DFT results

A (001)-oriented surface of orthorhombic BaCdO2 [Pnma] (film 17.9 angstroms in thickness) was studied in PBEsol, where its surface energy σ equals 0.9 J/m².

Within HSE06, a (110)-oriented surface of orthorhombic Rh3Ni [Pmmm] (film 6.5 angstroms in thickness) (remark: doubtful: it includes the strain energy of another functional's geometry) is found to have a surface energy σ of 1.2 J/m².

A (100)-oriented surface of orthorhombic TiSbTe [Immm] (film 11.1 angstroms in thickness) was studied in HSE06 (remark: doubtful: it includes the strain energy of another functional's geometry), where its surface energy σ equals 1.0 J/m².

Within r2SCAN, a (11-20)-oriented surface of rhombohedral ordered CdS0.2Se0.2Te0.6 [R3m] (film 6.7 angstroms in thickness) is found to have a surface energy σ of 0.3 J/m².

A (100)-oriented surface of orthorhombic Hg3SSe2 [Cmc2_1] (film 6.4 angstroms in thickness) was studied in r2SCAN, where its surface energy σ equals 0.2 J/m².

A (11-20)-oriented surface of hexagonal Hf4SnC2Se [P-6m2] (film 6.7 angstroms in thickness) was studied in optPBE-vdW (remark: doubtful: it includes the strain energy of another functional's geometry), where its surface energy σ equals 2.2 J/m².

A (010)-oriented surface of orthorhombic ordered Ga0.4Al0.6As0.8Sb0.2 [Imm2] (film 8.2 angstroms in thickness) was studied in HSE06, where its surface energy σ equals 0.7 J/m².

Within r2SCAN, a (001)-oriented surface of tetragonal VMoRu [P4/nmm] (film 9.2 angstroms in thickness) is found to have a surface energy σ of 2.1 J/m².

Within r2SCAN, a (100)-oriented surface of tetragonal Rb2TiCl4Br2 [I4/mmm] (film 3.6 angstroms in thickness) is found to have a surface energy σ of 0.1 J/m².

Within optB88-vdW, a (001)-oriented surface of cubic Al5S8 [F-43m] (film 14.7 angstroms in thickness) (remark: doubtful: it includes the strain energy of another functional's geometry) is found to have a surface energy σ of 0.4 J/m².

Within r2SCAN, a (100)-oriented surface of tetragonal ordered In0.2Al0.8P0.2Sb0.8 [I-4] (film 19.2 angstroms in thickness) is found to have a surface energy σ of 1.0 J/m².

A (001)-oriented surface of orthorhombic AuAg [Pmma] (film 10.0 angstroms in thickness) was studied in r2SCAN, where its surface energy σ equals 0.9 J/m².

A (100)-oriented surface of tetragonal VSnO4 [I4_1md] (film 9.8 angstroms in thickness) was studied in r2SCAN, where its surface energy σ equals 0.7 J/m².

The (100) surface of CoPt2Cu4 [Immm] (4.0 Å film) was studied in PBEsol, where its surface energy σ equals 2.1 J/m².

Within PBEsol, a (111)-oriented surface of cubic Sc6Al2O [Fm-3m] (film 20.2 angstroms in thickness) is found to have a surface energy σ of 1.5 J/m².

A (110)-oriented surface of tetragonal NiCu2Zn3 [P4/mmm] (film 3.7 angstroms in thickness) was studied in PBEsol, where its surface energy σ equals 1.5 J/m².

A (001)-oriented surface of tetragonal Ba2AgO4 [I4/mmm] (film 19.3 angstroms in thickness) was studied in LDA (remark: doubtful: it includes the strain energy of another functional's geometry), where its surface energy σ equals 0.7 J/m².

Within LDA, a (111)-oriented surface of cubic uranium trialuminide (UAl3) [Pm-3m] (film 4.9 angstroms in thickness) (remark: not the ground state; doubtful: it includes the strain energy of another functional's geometry) is found to have a surface energy σ of 1.7 J/m².

A (100)-oriented surface of tetragonal MgLaRhSi2 [I-4m2] (film 8.2 angstroms in thickness) was studied in HSE06 (remark: doubtful: it includes the strain energy of another functional's geometry), where its surface energy σ equals 1.4 J/m².

The (11-20) surface of PtAg2Cu3 [R3m] (4.1 Å film) was studied in PET-OMat-S (machine-learned potential), where its surface energy σ equals 1.3 J/m².

The (100) surface of V4Ru4Ir5 [I4/m] (14.5 Å film) was studied in HSE06 (remark: doubtful: it includes the strain energy of another functional's geometry), where its surface energy σ equals 3.5 J/m².

Within r2SCAN, a (11-20)-oriented surface of hexagonal ZrAuIn [P6_3/mmc] (film 7.2 angstroms in thickness) is found to have a surface energy σ of 1.4 J/m².

Within HSE06, a (100)-oriented surface of tetragonal CaRhSb2 [P4/nmm] (film 4.3 angstroms in thickness) (remark: doubtful: it includes the strain energy of another functional's geometry) is found to have a surface energy σ of 0.7 J/m².

A (010)-oriented surface of orthorhombic Sc6NiZn5 [Cmmm] (film 6.9 angstroms in thickness) was studied in LDA (remark: doubtful: it includes the strain energy of another functional's geometry), where its surface energy σ equals 1.8 J/m².